CaBiO₂Cl [P2₁/m], (010) surface, 10.2 Å slab / GGA-PBEsol / surface formation energy 0.59 J m-2
ScAg₄ [I4/m] / HSE06 / electronic DOS in a window of about ±0.2 eV centered on the Fermi energy 0.298 states/eV per atom